hexagonal InGaO3 (P63/mmc) by HSE06 -> magnetic moment 0.0 μB per atom
Ag2CdGeS4 (Pmn21) by r²SCAN -> magnetic moment 0.0 μB per atom
C5A3 (Ca5Al6O14) by HSE06 -> magnetic moment 0.0 μB per atom
rhombohedral Ba2CaC6O6N6 (R-3) by r²SCAN -> magnetic moment 0.0 μB per atom
Hg2Cd2ZnTe5 (C2) by r²SCAN+rVV10 -> magnetic moment 0.0 μB per atom
La3SiTe2 (Fddd) by r²SCAN+rVV10 -> magnetic moment 0.0 μB per atom
ThGe (Fm-3m) by r²SCAN -> magnetic moment 0.0 μB per atom
trigonal La4As2Br3 (P-3m1) by vdW-DF-cx -> magnetic moment 0.0 μB per atom
AgAsS2 (R-3) by r²SCAN+rVV10 -> magnetic moment 0.0 μB per atom
monoclinic SrAlTaO5 (C2/c) by r²SCAN -> magnetic moment 0.0 μB per atom
monoclinic Y3AsSe2 (C2/m) by r²SCAN -> magnetic moment 0.0 μB per atom
Ag4TeSe5 (P1) by r²SCAN -> magnetic moment 0.0 μB per atom
rhombohedral CaZrAs2 (R-3m) by r²SCAN+rVV10 -> magnetic moment 0.0 μB per atom
cubic Ba4O3 (Pm-3m) by optB86b-vdW -> magnetic moment 0.0 μB per atom
hexagonal KCuTe (P6_3/mmc) by r²SCAN+rVV10 -> magnetic moment 0.0 μB per atom
orthorhombic Sc5Si6 (Cmmm) by r²SCAN+rVV10 -> magnetic moment 0.0 μB per atom
ilmenite NaNbO3 by HSE06+D3 -> magnetic moment 0.0 μB per atom
HgTeO3 (P-1) by r²SCAN -> magnetic moment 0.0 μB per atom
perovskite TbVO3 (Pnma) by r²SCAN (remark: 4f moments left out; the magnetic order is undecided) -> magnetic moment 0.0 μB per atom
monoclinic AgHgS (C2/m) by r²SCAN -> magnetic moment 0.0 μB per atom
CuIn2AsSe2 (I-4m2) by r²SCAN+rVV10 -> magnetic moment 0.0 μB per atom
monoclinic PdBi (P2_1/c) by r²SCAN -> magnetic moment 0.0 μB per atom
orthorhombic Sr3P4 (Fdd2) by r²SCAN+rVV10 -> magnetic moment 0.0 μB per atom
Ba2ThSe4 (Pbam) by r²SCAN+rVV10 -> magnetic moment 0.0 μB per atom